DFT results

Formula; Symmetry; System; Theory; Result
pyrochlore cadmium pyroantimonate; -; -; DFT (r2SCAN); computed band gap 1.32 eV
O₃₀PbV₁₂; No. 1; -; r2SCAN+U; mean atomic volume 12.5 Å³/atom
Ba₂GeS₄; No. 62; -; DD-r2SCANH with spin-orbit coupling; computed band gap 4.06 eV
Cu2CdGeTe2S2; C2; interstitial Fe; r2SCAN, against HSE06's band edges; "defect donor level below the conduction band edge 0.19 eV; acceptor ionization energy 0.85 eV; depth of the defect's deepest level from the nearer band edge 0.42 eV"
(100) BaC₂N₄Zn surface; No. 61; -; r2SCAN+rVV10; ionisation energy 5.00 eV
Mn7SiO12; I41/acd; -; r2SCAN+U; total magnetic moment per atom 1.45 Bohr magnetons per atom
Ti4VN4; I4/m; -; DFT (r2SCAN); total magnetic moment per atom 0.15 Bohr magnetons per atom
Y3PtAg2; P4/mmm; (102) surface; DFT (r2SCAN); surface energy per unit area 1.17 J/m2